DFT results

| Crystal | Symmetry | Functional | Density [g/cm³] | Mean distance to the nearest neighbour [Å] | Lattice constant a [Å] | Lattice constant b [Å] | Lattice constant c [Å] | Β of the conventional cell [°] |
|---|---|---|---|---|---|---|---|---|
| Cu2AgIr | No. 10 | DFT (PBEsol) | 13.12 | 2.641 | 4.573 | 2.644 | 4.791 | 111.0 |